First-principles data

## (2×1) Si(100) with H on every dimer atom, one each, etch step (*Si)2(*SiH)GeF + HF(g) + H2O(g) → (*Si)(*SiH)GeF2 + *SiH + H2O(g) (HF breaking the Ge-Si back bond, with H2O as the proton's relay; Ge in place of the reacting Si atom), 1.18 nm² cell
transition-state theory on HSE06-D3(BJ)//r²SCAN+rVV10 results
remark: r2SCAN+rVV10 missed its lab check on barriers
log10 of the unimolecular rate constant in s⁻¹ at 25 °C, adsorbed state to transition state: -20.1
log10 of the unimolecular rate constant in s⁻¹ at 250 °C, adsorbed state to transition state: -6.5
log10 of the unimolecular rate constant in s⁻¹ at 600 °C, adsorbed state to transition state: 0.8

## α-cristobalite SiO2(101) with 4.9 single silanols per nm², reaction O-WF5* + H2O + H2O → O-WF4(OH)* + HF + H2O (co-reactant's ligand exchange; following O-H* + WF6 → O-WF5* + HF; the grafted W is bonded to one O of the surface), 1.63 nm² cell
transition-state theory on RPBE//r²SCAN+rVV10 results
remark: r2SCAN+rVV10 missed its lab check on barriers; the products lie above the transition state
log10 of the rate coefficient in s⁻¹ for crossing the barrier out of the adsorbed state at 100 °C: -1.9
log10 of the rate coefficient in s⁻¹ for crossing the barrier out of the adsorbed state at 200 °C: 0.9
log10 of the rate coefficient in s⁻¹ for crossing the barrier out of the adsorbed state at 300 °C: 2.8
log10 of the rate coefficient in s⁻¹ for crossing the barrier out of the adsorbed state at 400 °C: 4.1

## otherwise H-passivated Si(110) surface, reaction SiH2CH3* → SiH* + CH4(g) (elimination from an adsorbed fragment; the group's CH3 leaves with one of its own H atoms) at two bonded surface atoms (Ge-SiH2CH3 and Ge-H), 1.25 nm² cell
transition-state theory on HSE06-D3(BJ)//r²SCAN+rVV10 results
remark: not checked against measurements
log10 k_IS→TS (k in s⁻¹, IS = start of the path) at 400 °C: -7.3
log10 k_IS→TS (k in s⁻¹, IS = start of the path) at 600 °C: -2.5
log10 k_IS→TS (k in s⁻¹, IS = start of the path) at 800 °C: 0.6
log10 k_IS→TS (k in s⁻¹, IS = start of the path) at 1000 °C: 2.6